Simulation summary

DFT (PBEsol) predicts that ZnHgS2 (P3m1) has a hole effective mass m_h* harmonically averaged over directions of 0.186 m0.
rev-vdW-DF2 predicts that a sheet of VTe2 (two layers, parallel, Te over Te) has a magnetic moment of 0.32 μB per atom.
DFT (PBE) predicts that CsSnClBr₂ (P4/mmm) has an electron band mass of 0.14 m0.
PET-OMAD-S (machine-learned potential) predicts that HgAs₂ (I4₁22) has a single-crystal elastic constant C44 of 27.80 GPa, a maximum phonon frequency at Γ (simulation cell) of 245.8 cm^-1 and a VRH Poisson's ratio of 0.309.
PBE+D3(BJ) gives a two-dimensional structure of indium monoselenide (two layers, turned 180°, Se over In) an interlayer binding energy of the bilayer of 0.294 J/m².
DFT (PBEsol) gives InGaAl₂AsP₂Sb (Pm) (3 + 3 superlattice) a calculated density of 4.260 g/cm³, a nearest-neighbor distance averaged over all atoms of 2.444 Å, an a of 7.071 Å, a b lattice parameter of 4.093 Å, a lattice parameter c of 20.09 Å and a β (conventional cell) of 90.02 degrees.
PET-OMAD-S (machine-learned potential) predicts that Ti₂Zr₂SiGe (C2/m) (2 + 2 superlattice) has a compression modulus of 119 GPa.
SCAN predicts that TaTiNb₂C₂ (P3m1) (1 + 1 superlattice) has an average volume per atom of 13.7 Å³/atom.